| Crystal | Space group | System | Functional | Remark | Result |
|---|---|---|---|---|---|
| polar orthorhombic (Pca21) HfO2 with Sm on 6.25% of the cation sites and compensating vacancies on 1.56% of the O sites | - | stress-free, one quasi-random Hf30Sm2O63 cell, uniform polarization reversal with the polar and spacer layers swapping roles | r²SCAN+rVV10 | this method missed its lab check; another path to the same state is lower; real films switch at far lower fields | homogeneous-switching coercive field from the path's steepest slope, forward 16.3 MV/cm; homogeneous-switching coercive field from the path's steepest slope, backward 12.9 MV/cm |
| non-crystalline InGaZnO4 | - | In atom (neighbours O at 2.06, 2.09, 2.11 and 2.17 Å; nearest metal Zn at 2.98 Å; 2.07 Å from the defect) at an O vacancy (charge +1; the missing O was bonded to 3 In and 1 Ga; nearest metals In at 2.1 Å, In at 2.2 Å, In at 2.3 Å, Ga at 2.3 Å and Ga at 3.3 Å) | LAK on r²SCAN geometries | not checked against measurements; a learned potential made the glass; it may ionize in a larger cell; the isotropic part lacks core polarization; this form is never the stable one in HSE06 | isotropic hyperfine constant A_iso of ¹¹⁵In 805 MHz; weakest principal hyperfine coupling to the indium-115 nucleus 767 MHz; middle eigenvalue of the In-115 hyperfine matrix (ordered by magnitude) 770 MHz; ¹¹⁵In A-tensor principal value (largest by absolute value) 877 MHz |
| gas-phase dissociative ionization e⁻ + In(EtCp)Me → InMe⁺ + EtCp + 2 e⁻ | - | - | PBE0-D3(BJ)//ωB97X-D3(BJ) | not checked against measurements | 0 K thermochemical threshold energy 8.43 eV |
| bare TiN(100) | - | surface Ti atom (bonded to 5 N, and to F of the adsorbate; 0.2 Å above the adsorbate-free surface's top heavy atom) beside the adsorbed product of the step MoF6 → MoF5* + F*, coverage 0.86 per nm² | PBEsol ΔSCF on r²SCAN+rVV10 geometries | its lab check passed, but had no case like this; the program warned about the relaxation's electronic state; may be in another magnetic state; the product may have lower forms; may include a change of magnetic state | binding energy offset of the titanium 2p3/2 photoemission peak from the substrate's own peak 0.44 eV |
| gas-phase reaction Hf(NHiPr)(NMe2)3 → Hf(NMe2)3 + NHiPr | - | - | ωB97M-V//PBE0-D3(BJ) | not checked against measurements | DH_298 (bond dissociation enthalpy) 426.7 kJ mol⁻¹; reaction free energy at 298 K and 1 bar 368 kJ mol⁻¹; reaction free energy at 500 K and 1 bar 327 kJ mol⁻¹; reaction free energy at 700 K and 1 bar 285 kJ mol⁻¹ |
| HfSiO4 | I41/amd | N on O's site, charge +3, spin 1, about C1 symmetry | r²SCAN on HSE06 geometries | this charge is never the stable one; a lower, rearranged state exists | total hafnium spin population 0.02 electrons; total nitrogen spin population 1.48 electrons; total oxygen spin population 0.49 electrons; total silicon spin population 0.02 electrons |
| gas-phase reaction ZrH4 + HF → ZrH3F + H2 | - | - | ωB97M(2)//PBE0-D3(BJ) | not checked against measurements | enthalpy of reaction at 298 K -247.3 kJ mol⁻¹ |
| RuI(CO)4⁺ formation from gas-phase RuI2(CO)4 (e⁻ + RuI2(CO)4 → RuI(CO)4⁺ + I + 2e⁻) | - | - | ωB97M-V//ωB97X-D3(BJ) | not checked against measurements; includes a large, rough spin-orbit shift | 0 K thermochemical threshold energy 9.62 eV |
| clean amorphous Al2O3 surface | - | reaction HfCl4 → HfCl3* + Cl* (dissociative adsorption), 1.11 nm² cell | r²SCAN+rVV10 | one patch of a glass that a learned potential made | newly formed Hf–O bond distance in the final state 2.12 Å; newly formed Cl–Al bond distance in the final state 2.22 Å |
| surface reaction NH3_ads → NH2_ads + H_ads on Mo(110) with 7.1 × 10¹⁴ cm⁻² of preadsorbed NH | - | 1.12 nm² cell | harmonic transition-state theory on RPBE//rev-vdW-DF2 | the layer has a lower arrangement that the search missed; counts from the reactant's rearranged layer; the search may have missed a lower arrangement of the layer; any barrier to entering the layer is left out | log10 of the reactive uptake coefficient at 300 °C, excluding site blocking by the layer -7.3 |
| freestanding HfO2 membrane with (101) faces and 6 cation layers, derived from the polar oIII polymorph (Pca2_1) | - | polar axis c, with 1 × (OH⁻ added on the positive face and H⁺ added on the negative face) per 36 Å² cell | LDA on r²SCAN+rVV10 geometries | not checked against measurements | surface energy (mean of both faces, relative to the crystal and free H2O at 0 K) 1.41 J m-2; ΔE vs. bulk m-phase (P21/c) and free H2O at 0 K 584.0 meV per cation; bulk energy of the parent phase with respect to monoclinic P21/c bulk 48.6 meV per cation; energy of reaction of the pristine film with H2O, per charge pair formed on its faces (negative if exothermic) -3.542 eV |
| ZnCl_ads → Zn_ads + Cl_ads on the (0001) surface of ruthenium | - | - | optB88-vdW//rev-vdW-DF2 | this method puts whole depositions too far uphill | reaction energy at infinite separation of the adsorbed species -0.55 eV |
| stepped W(110) surface with a single Mo adatom at a close-packed step | - | - | RPBE | the same calculation in r2SCAN+rVV10 missed its lab check on metal adatoms | atomic adsorption energy at the ascending step edge, relative to the free atom (negative if bound) -5.483 eV |
| methyl-functionalized amorphous SiO2 (model of SiOCH) with 2.8 Si-CH3/nm² and 1.4 OH/nm² | - | reaction [C4H9O3P]H* + RuO4 → [C4H9O3P]ORuO2(OH)* at a full inhibitor layer of butylphosphonic acid (bound by BuPO3H2 + OH* → PC4H10O3* + H2O; 0.7 per nm²), 1.45 nm² cell, gas at 10 Pa | transition-state theory on HSE06-D3(BJ)//r²SCAN+rVV10 | not checked against measurements; one patch of a glass that a learned potential made; the slab may have a lower form; with estimated vibrations | log10(net TOF / s⁻¹) at 150 °C, without competing reactions -5.2; log10(net TOF / s⁻¹) at 250 °C, without competing reactions -4.0; log10(net TOF / s⁻¹) at 350 °C, without competing reactions -3.2 |
| single Cu adatom on Cu(100) with the in-plane lattice expanded by 1.5% in both directions | - | - | transition-state theory on RPBE with r²SCAN+rVV10's prefactor | not checked against measurements | site-to-site jump frequency per path along the easiest direction at 25 °C 2700 s⁻¹; site-to-site jump frequency per path along the easiest direction at 100 °C 180000 s⁻¹; site-to-site jump frequency per path along the easiest direction at 250 °C 2.3e+07 s⁻¹; site-to-site jump frequency per path along the easiest direction at 400 °C 3.3e+08 s⁻¹ |
| β-Si3N4(0001) with 6.0 NH2 and 6.0 NH per nm² | - | etch step (*N)2(*NH)Si(OH) + H2O(g) → (*N)2Si(OH)2···*NH2 (H2O adding across the Si-N back bond (to *NH), with a neighbouring group of the surface as the proton's relay), 1.50 nm² cell | transition-state theory on r²SCAN+rVV10 | this method missed its lab check on barriers | base-10 logarithm of the reaction rate in s⁻¹ per unoccupied site, starting from the gaseous reactant at 1 Torr and 25 °C -24.2; base-10 logarithm of the reaction rate in s⁻¹ per unoccupied site, starting from the gaseous reactant at 1 Torr and 250 °C -13.3; base-10 logarithm of the reaction rate in s⁻¹ per unoccupied site, starting from the gaseous reactant at 1 Torr and 600 °C -7.5; log10 k (k in s⁻¹, reaction from the adsorbed state, 25 °C) -22.8; log10 k (k in s⁻¹, reaction from the adsorbed state, 250 °C) -8.4; log10 k (k in s⁻¹, reaction from the adsorbed state, 600 °C) -0.8 |
| gas-phase reaction ZrCl3(NHMe) → ZrCl3 + NHMe | - | - | a collision-limit estimate on ωB97M(2)//PBE0-D3(BJ) | not checked against measurements | log10(k∞,max/s⁻¹) at 200 °C -25.1; log10(k∞,max/s⁻¹) at 300 °C -17.5; log10(k∞,max/s⁻¹) at 400 °C -12.2 |
| Si–Si backbond cleavage by aqueous HF2⁻ at SiH-Si in the H-terminated Si9 dimer cluster model of Si(100) | - | 3 further explicit waters, etchant at 1 mol/L, direct path with no adduct | B3LYP-D4/C-PCM | this method missed its lab check; a lower path may exist | G(top) − G(bottom) at 25 °C for the two points that set the ωB97M-V barrier 133.0 kJ mol⁻¹ |
| hydroxylated anatase TiO2(001) at a terminal OH coverage of 4.7 nm⁻² | - | adsorbed product of the step O-H* + SiMe3(NMe2) → O-SiMe3* + HNMe2, coverage 0.78 per nm² | r²SCAN on r²SCAN+rVV10 geometries | the real surface's full reconstruction is left out; the product may have lower forms | change in the vacuum energy level from the adsorbate-free to the adsorbate-covered surface -0.25 eV |
| a-InZnO (In:Zn = 1:1) | - | Zn atom (bonded to 4 O at 1.96 to 2.03 Å), defect-free, quenched sample 1 | HSE06 on r²SCAN geometries | such values missed their lab check; a learned potential made the glass | QCC C_Q for Zn-67 9.5 MHz |
| pristine Si(001)(2×1) | - | band of the Si-Sn stretch of SnH3 bonded to Si (mixed with the motion of the slab's own bonds; one mode per cell) at the reacting site after the step SnH4(g) → SnH3* + H* (at the two atoms of one dimer (bare Si and bare Si)), 2.4 nm² cell | r²SCAN+rVV10 | the product may have lower forms; less sure, as it couples to atoms that were held | harmonic vibrational frequency 381 cm-1; harmonic wavenumber with deuterium substituted for hydrogen 365 cm-1 |
| gas-phase dissociative ionization e⁻ + HfH(NMe2)3 → Hf(NMe2)3 + H⁺ + 2 e⁻ | - | - | B2GP-PLYP-D3(BJ)//ωB97X-D3(BJ) | not checked against measurements | 0 K thermochemical threshold energy 17.08 eV |
| reaction Mo((CH3)3CN)2(N(CH3)2)2* → Mo(CH3C(CH2)(CH3)N)((CH3)3CN)(N(CH3)2)2* + H* on Mo/N-terminated β-Mo2N(001) | - | - | optB88-vdW//rev-vdW-DF2 | the same calculation in rev-vdW-DF2 missed its lab check; the program warned about an electronic state | activation barrier relative to the adsorbed reactant 0.82 eV; TS energy vs. gas-phase reactant -4.77 eV |
| Si27C18O45H54 model of organosilicate glass (SiCOH) with a methyl-to-silicon ratio of 2:3 | - | reaction Si-CH3 + NH3 → Si-NH2 + CH4 of one molecule with one Si-CH3 bond, at one 1.83 Å bond picked for a low transition state, with the attacked Si bonded to 3 O and 1 C, and the leaving C to 3 H and 1 Si at angles of 110°, 110° and 112° to the bond | PBE0-D3(BJ) on r²SCAN+rVV10 geometries | not checked against measurements; the glass is a bond-switching model | initial-state energy (molecule next to the bond) referenced to the free gas and the bare glass 0.31 eV |